crystal & space group & system & method & remark & result \\
\hline
Zr$_2$Ti$_3$Al$_3$ & No. 22 & - & MACE-MPA-0 (machine-learned potential) & - & bulk modulus K 112 GPa \\
HfAuN & No. 139 & (100) surface, 3.9 Å film & optB88-vdW & doubtful: it includes the strain energy of another functional's geometry & E$_{surf}$ 1.42 J m-2 \\
Mg$_5$Zn$_4$Al$_4$ & No. 87 & - & SOGGA & - & density of states within about 0.4 eV of the Fermi energy 0.375 states/eV per atom \\
YSc$_6$N$_7$ & No. 71 & - & r2SCAN+D3(BJ) & - & calculated maximum gap around the Fermi energy 0.329 eV; calculated HOMO-LUMO gap 0.329 eV \\
SnGe9 & Cm & B substituting for Ge (site 4 of 5), 1 in 27 & WC & - & density of states within about 0.4 eV of the Fermi energy 0.126 states/eV per atom \\
ordered InGaTe$_{0.5}$S$_{2.5}$ & No. 8 & - & rev-vdW-DF2 & - & threshold energy for strong absorption (10 per micrometer) 2.268 eV; R at 589 nm 30.11 %; index of refraction at 589 nm 3.380; optical constant k at λ = 589 nm 0.401; index of refraction at 193 nm 1.960; optical constant k at λ = 193 nm 2.138 \\
Cs4BeP2 & R-3m & (10-10) surface, 8.6 Å film & DFT-HSE06 & - & E$_{vac}$ − E$_{CBM}$ 1.05 eV \\
rhombohedral LaAlO$_3$ & No. 167 & Ni$_\text{Al}$ defect, 7.14% Ni & DFT-HSE06 & - & calculated HOMO-LUMO gap 1.755 eV; net magnetic moment of the simulation cell (spin only) 1 μ_B; largest local spin magnetic moment μ$_{spin}$ 0.895 μ_B \\
ordered K$_{0.5}$Na$_{0.5}$NbO$_3$ & No. 123 & - & DFT-HSE06 & - & volume per atom 12.4 Å3/atom \\
tetragonal SiS$_2$ & - & Rh$_\text{Si}$ defect, 1 in 8 & DFT (LDA) & - & net magnetic moment of the simulation cell (spin only) 1 μ_B; largest local spin magnetic moment μ$_{spin}$ 0.419 μ_B \\
LaIrGe & No. 198 & - & DFT-r2SCAN & - & formation energy per atom -0.95 eV atom⁻¹ \\
Zr$_2$TiNi$_4$Si$_4$ & No. 44 & - & DFT-PBEsol & - & volume per atom 13.5 Å3/atom \\